Simulation summary

As measured, Bi12SiO20 (I23) has a = 10.103 Å (single crystal).
Q: What does PBE+D3 give for Bi12SiO20 (I23)?
A: The a-axis length is 10.127 angstrom.